Relaxed structures from a DFT study of interstitial N at the C core of the Lomer edge dislocation in SiC (F-43m)

They can include metastable forms and reference structures, such as a clean host or a free molecule. Learned potentials proposed many of the starting structures, and made any amorphous part.

The defect in the dipole's cell (C280NSi280, charge +3, net moment 2 μB), relaxed in r2SCAN:
561
Lattice="15.3561 -15.482 -1.5404 15.3562 15.482 1.5401 0 0 12.3218" pbc="T T T"
Si 15.344 -13.807 0.001
C 16.984 -12.721 0
C 13.943 -12.637 0.001
Si 15.751 -9.396 -0.001
Si 18.825 -9.447 -0.001
Si 12.742 -9.319 0
Si 9.729 -9.209 0
C 20.423 -8.361 -0.003
C 14.277 -8.266 -0.001
C 17.31 -8.307 -0.002
C 8.186 -8.198 0
C 11.27 -8.21 0
Si 6.646 -5.164 0
Si 9.723 -5.165 0
Si 12.728 -5.077 -0.001
Si 15.716 -4.995 -0.002
Si 18.789 -4.965 -0.005
Si 21.903 -4.934 -0.021
Si 25.095 -4.879 0.014
C 8.186 -4.179 0
C 5.177 -4.06 0.001
C 11.194 -4.059 -0.001
C 14.153 -3.904 -0.001
C 17.192 -3.862 -0.002
C 20.294 -3.808 -0.004
C 26.75 -3.768 0.009
C 23.452 -3.749 -0.02
Si 7.036 -1.044 0
Si 9.337 -1.042 -0.001
Si 4.192 -0.674 0
Si 12.181 -0.672 -0.001
Si 1.156 -0.575 -0.001
Si 15.229 -0.579 -0.002
Si 18.331 -0.517 -0.003
Si 28.796 -0.493 -0.013
Si 21.522 -0.381 -0.003
C 15.1 -14.892 1.543
Si 14.09 -11.552 1.545
Si 17.134 -11.628 1.542
C 18.762 -10.562 1.541
C 15.673 -10.486 1.541
C 12.683 -10.372 1.541
Si 8.184 -7.185 1.54
Si 11.271 -7.19 1.54
Si 14.284 -7.201 1.54
Si 17.314 -7.2 1.54
Si 20.413 -7.221 1.54
Si 23.528 -7.214 1.54
C 6.639 -6.178 1.541
C 9.733 -6.179 1.54
C 12.775 -6.121 1.539
C 15.778 -6.084 1.539
C 18.848 -6.084 1.539
C 21.957 -6.057 1.54
Si 8.186 -3.177 1.54
Si 5.254 -3.02 1.541
Si 11.118 -3.02 1.539
Si 14.019 -2.822 1.539
Si 17.05 -2.764 1.539
Si 20.133 -2.688 1.539
Si 23.133 -2.721 1.54
Si 27.024 -2.682 1.541
C 6.772 -2.05 1.54
C 9.602 -2.048 1.539
C 3.943 -1.754 1.541
C 12.432 -1.751 1.539
C 15.437 -1.664 1.539
C 18.498 -1.613 1.539
N 24.438 -1.647 1.54
C 28.613 -1.583 1.541
C 21.609 -1.521 1.539
C 25.68 -1.273 1.541
Si 6.249 1.441 1.54
Si 10.125 1.444 1.54
Si 3.068 1.605 1.541
Si 13.312 1.604 1.539
Si 16.406 1.663 1.539
Si 19.435 1.751 1.539
Si 27.694 1.799 1.541
Si 22.271 2.065 1.539
Si 24.85 2.098 1.541
C 8.19 2.412 1.54
C 4.79 2.657 1.541
C 11.588 2.657 1.54
C 14.758 2.756 1.54
C 17.816 2.823 1.54
C 20.713 3.03 1.539
C 26.401 3.055 1.541
C 23.548 3.317 1.54
Si 6.618 5.945 1.539
Si 9.749 5.949 1.54
Si 12.898 6.042 1.54
Si 15.979 6.083 1.54
Si 18.991 6.156 1.539
Si 21.999 6.271 1.54
C 8.182 7.112 1.539
C 11.295 7.134 1.541
C 14.415 7.177 1.541
C 17.454 7.212 1.541
C 20.459 7.271 1.54
Si 18.996 10.406 1.541
Si 12.919 10.531 1.541
Si 16.006 10.49 1.54
C 14.526 11.628 1.543
C 17.572 11.577 1.542
Si 15.338 -13.808 3.087
C 16.981 -12.721 3.083
C 13.94 -12.635 3.089
Si 15.751 -9.396 3.082
Si 18.825 -9.447 3.082
Si 12.741 -9.319 3.083
Si 9.728 -9.209 3.081
C 20.422 -8.361 3.083
C 14.276 -8.266 3.081
C 17.31 -8.307 3.082
C 8.186 -8.197 3.08
C 11.269 -8.21 3.081
Si 6.646 -5.164 3.081
Si 9.722 -5.165 3.08
Si 12.728 -5.077 3.08
Si 15.716 -4.995 3.08
Si 18.789 -4.965 3.084
Si 21.903 -4.934 3.101
Si 25.095 -4.879 3.067
C 8.186 -4.178 3.081
C 5.176 -4.061 3.082
C 11.194 -4.059 3.08
C 14.153 -3.904 3.079
C 17.192 -3.862 3.079
C 20.294 -3.807 3.082
C 26.75 -3.768 3.073
C 23.452 -3.749 3.1
Si 7.036 -1.044 3.081
Si 9.337 -1.042 3.08
Si 4.193 -0.674 3.082
Si 12.181 -0.672 3.08
Si 1.156 -0.574 3.084
Si 15.229 -0.579 3.08
Si 18.331 -0.517 3.081
Si 28.796 -0.493 3.096
Si 21.522 -0.381 3.081
C 5.91 0.382 3.081
C 10.466 0.384 3.08
C 2.817 0.522 3.082
C 13.565 0.521 3.08
C 16.652 0.578 3.08
C 19.752 0.665 3.079
C 27.408 0.727 3.105
C 22.749 1.034 3.074
C 24.394 1.075 3.077
Si 8.187 3.584 3.081
Si 4.913 3.764 3.081
Si 11.461 3.765 3.08
Si 14.6 3.851 3.08
Si 17.653 3.913 3.079
Si 20.611 4.088 3.078
Si 26.487 4.107 3.084
Si 23.544 4.285 3.079
C 6.597 4.785 3.081
C 9.776 4.787 3.08
C 12.967 4.923 3.08
C 16.065 4.988 3.081
C 19.057 5.098 3.079
C 22.013 5.265 3.079
C 25.075 5.267 3.081
Si 11.291 8.28 3.081
Si 14.406 8.288 3.081
Si 17.442 8.281 3.081
Si 20.454 8.292 3.08
C 9.73 9.448 3.081
C 12.862 9.411 3.081
C 15.944 9.398 3.081
C 18.951 9.361 3.081
Si 14.694 12.727 3.082
Si 17.711 12.66 3.082
C 16.3 13.822 3.082
Si 25.698 -0.222 3.192
C 15.079 -14.899 4.622
Si 14.088 -11.552 4.628
Si 17.132 -11.629 4.623
C 18.762 -10.563 4.623
C 15.672 -10.485 4.624
C 12.681 -10.371 4.623
Si 8.184 -7.185 4.621
Si 11.271 -7.189 4.621
Si 14.285 -7.199 4.621
Si 17.318 -7.198 4.623
Si 20.418 -7.219 4.628
Si 23.536 -7.209 4.622
C 6.638 -6.178 4.621
C 9.733 -6.178 4.621
C 12.776 -6.12 4.62
C 15.78 -6.084 4.621
C 18.853 -6.083 4.624
C 21.964 -6.057 4.635
Si 8.186 -3.176 4.62
Si 5.25 -3.02 4.622
Si 11.121 -3.019 4.62
Si 14.029 -2.822 4.62
Si 17.081 -2.762 4.619
Si 20.233 -2.677 4.62
Si 26.852 -2.654 4.622
Si 23.509 -2.536 4.606
C 6.77 -2.05 4.621
C 9.604 -2.048 4.62
C 3.935 -1.755 4.622
C 12.438 -1.752 4.62
C 15.453 -1.665 4.619
C 18.545 -1.612 4.619
C 28.548 -1.6 4.62
C 21.754 -1.487 4.618
C 25.351 -1.459 4.603
Si 6.247 1.441 4.622
Si 10.125 1.443 4.621
Si 3.065 1.604 4.623
Si 13.312 1.603 4.62
Si 16.406 1.662 4.62
Si 19.433 1.751 4.619
Si 27.691 1.796 4.648
Si 22.262 2.067 4.616
Si 24.843 2.102 4.634
C 8.189 2.412 4.621
C 4.788 2.656 4.622
C 11.588 2.657 4.621
C 14.758 2.756 4.621
C 17.815 2.824 4.62
C 20.708 3.034 4.617
C 26.398 3.056 4.626
C 23.541 3.319 4.618
Si 6.618 5.945 4.622
Si 9.749 5.949 4.621
Si 12.898 6.042 4.621
Si 15.979 6.083 4.621
Si 18.991 6.156 4.619
Si 21.999 6.271 4.62
C 8.182 7.112 4.622
C 11.295 7.134 4.621
C 14.415 7.177 4.621
C 17.454 7.212 4.621
C 20.459 7.271 4.621
Si 18.996 10.406 4.622
Si 12.919 10.531 4.622
Si 16.006 10.49 4.623
C 14.526 11.627 4.62
C 17.572 11.577 4.622
Si 15.326 -13.814 6.162
C 16.975 -12.724 6.162
C 13.924 -12.646 6.162
Si 15.753 -9.394 6.162
Si 18.827 -9.446 6.163
Si 12.741 -9.316 6.162
Si 9.727 -9.208 6.161
C 20.426 -8.359 6.165
C 14.278 -8.265 6.161
C 17.313 -8.305 6.162
C 8.185 -8.197 6.161
C 11.269 -8.209 6.161
Si 6.645 -5.163 6.161
Si 9.724 -5.164 6.161
Si 12.732 -5.076 6.16
Si 15.726 -4.992 6.16
Si 18.812 -4.954 6.161
Si 21.956 -4.882 6.161
Si 25.12 -4.871 6.158
C 8.186 -4.178 6.161
C 5.175 -4.06 6.162
C 11.197 -4.059 6.16
C 14.159 -3.904 6.16
C 17.207 -3.86 6.16
C 20.33 -3.793 6.16
C 26.753 -3.781 6.158
C 23.542 -3.683 6.154
Si 7.034 -1.044 6.161
Si 9.337 -1.042 6.161
Si 4.186 -0.675 6.162
Si 12.184 -0.673 6.16
Si 1.139 -0.578 6.163
Si 15.236 -0.58 6.16
Si 18.345 -0.519 6.16
Si 28.75 -0.507 6.165
Si 21.543 -0.37 6.161
Si 25.553 -0.357 6.169
C 5.907 0.381 6.161
C 10.467 0.383 6.161
C 2.808 0.52 6.162
C 13.567 0.52 6.16
C 16.657 0.577 6.16
C 19.757 0.668 6.159
C 27.343 0.685 6.164
C 22.731 1.06 6.159
C 24.366 1.068 6.161
Si 8.188 3.584 6.162
Si 4.912 3.763 6.162
Si 11.461 3.766 6.161
Si 14.599 3.851 6.161
Si 17.652 3.913 6.16
Si 20.609 4.089 6.158
Si 26.484 4.107 6.166
Si 23.542 4.284 6.161
C 6.597 4.785 6.162
C 9.777 4.788 6.161
C 12.967 4.923 6.161
C 16.065 4.989 6.161
C 19.056 5.099 6.16
C 22.012 5.265 6.16
C 25.072 5.268 6.161
Si 11.291 8.285 6.159
Si 14.405 8.29 6.161
Si 17.442 8.281 6.162
Si 20.454 8.292 6.161
C 12.863 9.413 6.161
C 15.944 9.398 6.162
C 18.951 9.36 6.162
C 9.736 9.459 6.156
Si 14.651 12.727 6.164
Si 17.698 12.66 6.162
C 16.279 13.819 6.162
C 15.079 -14.899 7.702
Si 14.088 -11.553 7.696
Si 17.132 -11.63 7.7
C 18.762 -10.564 7.701
C 15.672 -10.486 7.699
C 12.681 -10.372 7.699
Si 8.184 -7.185 7.701
Si 11.272 -7.189 7.701
Si 14.288 -7.198 7.701
Si 17.324 -7.195 7.701
Si 20.431 -7.206 7.701
Si 23.543 -7.202 7.701
C 6.638 -6.178 7.702
C 9.733 -6.178 7.701
C 12.778 -6.12 7.7
C 15.785 -6.082 7.7
C 18.862 -6.076 7.7
C 21.985 -6.033 7.701
Si 8.185 -3.176 7.701
Si 5.248 -3.02 7.702
Si 11.122 -3.019 7.7
Si 14.033 -2.822 7.7
Si 17.088 -2.761 7.7
Si 20.247 -2.671 7.7
Si 26.84 -2.663 7.702
Si 23.539 -2.535 7.701
C 6.769 -2.05 7.701
C 9.604 -2.048 7.7
C 3.933 -1.755 7.702
C 12.44 -1.753 7.7
C 15.457 -1.666 7.7
C 18.551 -1.612 7.7
C 28.537 -1.605 7.702
C 21.765 -1.482 7.7
C 25.323 -1.476 7.702
Si 6.245 1.44 7.702
Si 10.126 1.443 7.701
Si 3.06 1.602 7.702
Si 13.313 1.603 7.7
Si 16.407 1.662 7.7
Si 19.434 1.751 7.7
Si 27.662 1.768 7.702
Si 22.257 2.076 7.7
Si 24.837 2.086 7.702
C 8.19 2.412 7.701
C 4.786 2.655 7.702
C 11.589 2.657 7.701
C 14.758 2.756 7.701
C 17.815 2.824 7.701
C 20.704 3.039 7.7
C 26.389 3.049 7.702
C 23.543 3.318 7.701
Si 6.622 5.947 7.702
Si 9.751 5.951 7.702
Si 12.898 6.044 7.701
Si 15.979 6.083 7.701
Si 18.991 6.156 7.7
Si 21.998 6.271 7.701
C 8.186 7.115 7.702
C 11.296 7.137 7.701
C 14.415 7.179 7.701
C 17.454 7.212 7.702
C 20.459 7.271 7.702
Si 18.994 10.407 7.702
Si 12.914 10.538 7.702
Si 16.002 10.492 7.703
C 14.521 11.626 7.702
C 17.569 11.577 7.702
Si 15.338 -13.808 9.238
C 16.981 -12.722 9.241
C 13.94 -12.636 9.234
Si 15.752 -9.396 9.239
Si 18.827 -9.446 9.238
Si 12.742 -9.318 9.24
Si 9.728 -9.209 9.241
C 20.426 -8.36 9.236
C 14.278 -8.266 9.24
C 17.312 -8.307 9.239
C 8.186 -8.197 9.241
C 11.27 -8.209 9.241
Si 6.646 -5.163 9.241
Si 9.724 -5.164 9.241
Si 12.733 -5.076 9.24
Si 15.726 -4.992 9.24
Si 18.812 -4.954 9.239
Si 21.956 -4.882 9.24
Si 25.12 -4.871 9.245
C 8.186 -4.178 9.241
C 5.175 -4.06 9.242
C 11.197 -4.059 9.24
C 14.159 -3.904 9.24
C 17.207 -3.86 9.24
C 20.33 -3.793 9.24
C 26.753 -3.781 9.246
C 23.542 -3.683 9.248
Si 7.034 -1.044 9.241
Si 9.337 -1.042 9.241
Si 4.186 -0.675 9.242
Si 12.184 -0.673 9.24
Si 1.139 -0.578 9.242
Si 15.236 -0.58 9.24
Si 18.345 -0.519 9.239
Si 28.75 -0.507 9.239
Si 21.543 -0.37 9.239
Si 25.553 -0.357 9.235
C 5.907 0.381 9.242
C 10.467 0.383 9.241
C 2.808 0.52 9.243
C 13.567 0.52 9.241
C 16.657 0.577 9.24
C 19.757 0.668 9.241
C 27.343 0.685 9.241
C 22.731 1.06 9.241
C 24.366 1.068 9.243
Si 8.188 3.584 9.241
Si 4.913 3.763 9.241
Si 11.461 3.766 9.241
Si 14.599 3.852 9.241
Si 17.652 3.913 9.24
Si 20.609 4.089 9.242
Si 26.484 4.107 9.238
Si 23.542 4.284 9.241
C 6.599 4.785 9.241
C 9.777 4.788 9.241
C 12.967 4.924 9.241
C 16.064 4.989 9.241
C 19.056 5.099 9.242
C 22.012 5.265 9.242
C 25.072 5.268 9.241
Si 11.294 8.286 9.242
Si 14.405 8.291 9.242
Si 17.442 8.282 9.242
Si 20.454 8.292 9.241
C 12.865 9.413 9.242
C 15.944 9.399 9.242
C 18.951 9.361 9.242
C 9.742 9.458 9.242
Si 14.643 12.726 9.243
Si 17.694 12.661 9.242
C 16.273 13.817 9.243
C 15.1 -14.892 10.781
Si 14.091 -11.552 10.779
Si 17.135 -11.628 10.781
C 18.763 -10.562 10.78
C 15.673 -10.486 10.78
C 12.684 -10.372 10.78
Si 8.184 -7.185 10.781
Si 11.272 -7.19 10.781
Si 14.286 -7.2 10.78
Si 17.317 -7.199 10.778
Si 20.418 -7.22 10.773
Si 23.536 -7.209 10.78
C 6.639 -6.178 10.782
C 9.733 -6.179 10.781
C 12.776 -6.12 10.78
C 15.78 -6.084 10.779
C 18.853 -6.083 10.777
C 21.964 -6.058 10.767
Si 8.186 -3.176 10.781
Si 5.25 -3.02 10.782
Si 11.121 -3.019 10.781
Si 14.03 -2.822 10.78
Si 17.081 -2.762 10.78
Si 20.233 -2.677 10.78
Si 26.852 -2.655 10.781
Si 23.509 -2.536 10.796
C 6.77 -2.05 10.782
C 9.604 -2.048 10.781
C 3.935 -1.755 10.783
C 12.438 -1.752 10.781
C 15.453 -1.665 10.78
C 18.545 -1.612 10.781
C 28.548 -1.6 10.785
C 21.754 -1.487 10.783
C 25.351 -1.459 10.8
Si 6.248 1.441 10.781
Si 10.125 1.444 10.781
Si 3.065 1.604 10.781
Si 13.312 1.604 10.78
Si 16.406 1.662 10.779
Si 19.433 1.751 10.78
Si 27.691 1.796 10.757
Si 22.262 2.067 10.784
Si 24.843 2.101 10.77
C 8.19 2.412 10.781
C 4.789 2.656 10.782
C 11.589 2.657 10.781
C 14.757 2.756 10.781
C 17.814 2.824 10.781
C 20.708 3.034 10.784
C 26.398 3.056 10.778
C 23.541 3.318 10.784
Si 6.622 5.947 10.78
Si 9.751 5.951 10.781
Si 12.898 6.044 10.782
Si 15.979 6.083 10.782
Si 18.991 6.156 10.781
Si 21.999 6.271 10.781
C 8.186 7.115 10.78
C 11.296 7.137 10.783
C 14.415 7.178 10.782
C 17.454 7.212 10.782
C 20.459 7.271 10.782
Si 18.994 10.407 10.782
Si 12.914 10.538 10.782
Si 16.002 10.492 10.782
C 14.521 11.626 10.783
C 17.569 11.577 10.783
Si 25.698 -0.223 12.212
C 5.911 0.382 12.322
C 10.466 0.383 12.321
C 2.817 0.522 12.323
C 13.565 0.521 12.321
C 16.652 0.578 12.32
C 19.752 0.665 12.321
C 27.408 0.727 12.299
C 22.749 1.034 12.326
C 24.394 1.075 12.326
Si 8.188 3.584 12.321
Si 4.914 3.763 12.321
Si 11.461 3.766 12.321
Si 14.6 3.851 12.321
Si 17.653 3.913 12.321
Si 20.611 4.088 12.322
Si 26.487 4.107 12.32
Si 23.544 4.285 12.323
C 6.598 4.785 12.321
C 9.777 4.788 12.321
C 12.967 4.923 12.322
C 16.065 4.988 12.322
C 19.057 5.098 12.323
C 22.013 5.265 12.322
C 25.075 5.267 12.322
Si 11.291 8.285 12.324
Si 14.405 8.29 12.323
Si 17.442 8.282 12.322
Si 20.454 8.292 12.321
C 12.863 9.413 12.323
C 15.944 9.399 12.322
C 18.951 9.361 12.323
C 9.736 9.459 12.327
Si 14.65 12.727 12.321
Si 17.698 12.66 12.323
C 16.278 13.818 12.324
